a free-standing (001) film of 6 cation layers cut from polar orthorhombic (Pca21) Hf0.5Zr0.5O2, polar axis c, Hf and Zr in alternate planes, 1×2 cell, with 2 × (OH⁻ added on the positive face and H⁺ added on the negative face), doped with 1 Ti for Hf per 53 Å² cell, dopants in the outermost cation layer at the polarization's negative face
functional: PBEsol on r²SCAN+rVV10 geometries
remark: not checked against measurements
solution energy relative to rutile TiO₂ and monoclinic HfO₂: -0.430 eV per Ti

a free-standing (001) film of 6 cation layers cut from monoclinic (P21/c) HfO2, 2×1 cell, bare, doped with 1 Ti for Hf per 53 Å² cell, dopants in the second cation layer
functional: r²SCAN on r²SCAN+rVV10 geometries
remark: not checked against measurements
solution energy relative to rutile TiO₂ and monoclinic HfO₂: 0.122 eV per Ti
change in the vacuum level difference across the slab relative to the undoped slab (surface closer to the dopants minus surface farther away): 0.00 eV

a free-standing (001) film of 6 cation layers cut from polar orthorhombic (Pca21) ZrO2, polar axis c, 1×2 cell, with 2 × (OH⁻ added on the positive face and H⁺ added on the negative face), doped with 1 Ti for Zr per 53 Å² cell, dopants in the middle layers
functional: r²SCAN on r²SCAN+rVV10 geometries
remark: not checked against measurements
solution energy relative to rutile TiO₂ and monoclinic ZrO₂: 0.275 eV per Ti